Simulation summary

Within DFT-r2SCAN, Mn2FeH5 in I4mm is found to have a ΔEf of -0.02 eV per atom.